When NaCa2PuTe4 (P2/m) is calculated with r2SCAN+rVV10 shifted to the HSE06 gap, the refractive index at 589 nm (at 52° from a) is 2.62, the refractive index at 589 nm (at 33° from c) is 2.77 and the refractive index at 589 nm (along b) is 2.77. We ran r²SCAN on Ca2Ag3Al5 (Ibam) and found that its colour CIELAB (L*) is 79, its colour CIELAB (a*) is 3, its colour CIELAB (b*) is 8 and its colour CIELAB (C*) is 9. When Ca7Y (Fm-3m) is calculated with r²SCAN, the volume is 41.5 Å³/atom. We ran r2SCAN+rVV10 on KLiScCl5 (C2/c) and found that its electron density of states mass is 5.0 m_e, its effective density of conduction states at 300 K is 2.8e+20 per cm³, its distance to the next conduction band is 0.06 eV, its hole mass is 4.9 m_e, its hole density of states mass is 6.1 m_e and its effective density of valence states at 300 K is 3.8e+20 per cm³.